First-principles data

Within r2SCAN+rVV10, a top Zn atom (originally bonded to 5 F) carrying 2 N2H4 on (110) facet of ZnF₂ (cell area 1.65 nm²) (remark: a state may be metastable) is found to have a Bader charge on Zn of 1.45 e, a total Bader charge on the ligands of 0.33 e, an outward atomic displacement of Zn of 0.67 Å, a shortest bond distance from the Zn atom to the surface of 2.00 Å and a no. of Zn-surface bonds left of 4.